DFT results

We ran r2SCAN+rVV10 on YPuBr6 (C2) and found that its average Bader charge of Y is 2.08 e, its average Bader charge of Pu is 1.92 e and its average Bader charge of Br is -0.67 e.

When SrPd4Si4 (I4/m) is calculated with DFT-r2SCAN, the average Bader charge of Sr is 1.47 e, the average Bader charge of Pd is -0.94 e and the average Bader charge of Si is 0.57 e.

We ran DFT-r2SCAN on In3Sn2Bi (P21/m) and found that its average Bader charge of In is 0.14 e, its average Bader charge of Sn is -0.08 e and its average Bader charge of Bi is -0.26 e.

We ran DFT-r2SCAN on W3Mo5 (Im-3m) and found that its average Bader charge of W is -0.10 e and its average Bader charge of Mo is 0.06 e.

When RhIrBi6 (P-1) is calculated with r2SCAN+rVV10, the average Bader charge of Rh is -0.54 e, the average Bader charge of Ir is -0.82 e and the average Bader charge of Bi is 0.23 e.

When CaPd7Au4 (P-1) is calculated with DFT-r2SCAN, the average Bader charge of Ca is 1.33 e, the average Bader charge of Pd is -0.10 e and the average Bader charge of Au is -0.16 e.

When BaMg2IrGa (P4/mmm) is calculated with DFT-r2SCAN, the average Bader charge of Ba is 1.07 e, the average Bader charge of Mg is 1.32 e, the average Bader charge of Ir is -3.62 e and the average Bader charge of Ga is -0.10 e.

When Ca3GaN (Pm-3m) is calculated with DFT-r2SCAN, the average Bader charge of Ca is 1.35 e, the average Bader charge of Ga is -1.98 e and the average Bader charge of N is -2.06 e.

We ran r2SCAN+rVV10 on BaCuScTe2Se (Cmcm) and found that its average Bader charge of Ba is 1.40 e, its average Bader charge of Cu is 0.26 e, its average Bader charge of Sc is 1.73 e, its average Bader charge of Te is -1.11 e and its average Bader charge of Se is -1.17 e.

When Rb2NiCo2S4 (Fmmm) is calculated with DFT-r2SCAN, the average Bader charge of Rb is 0.82 e, the average Bader charge of Ni is 0.44 e, the average Bader charge of Co is 0.59 e and the average Bader charge of S is -0.81 e.

When LaSc5Zn4 (P4/mmm) is calculated with DFT-r2SCAN, the average Bader charge of La is -0.23 e, the average Bader charge of Sc is 1.30 e and the average Bader charge of Zn is -1.56 e.

When KCu(SO4)2 (P-1) is calculated with DFT-r2SCAN, the average Bader charge of K is 0.91 e, the average Bader charge of Cu is 1.41 e, the average Bader charge of S is 4.06 e and the average Bader charge of O is -1.30 e.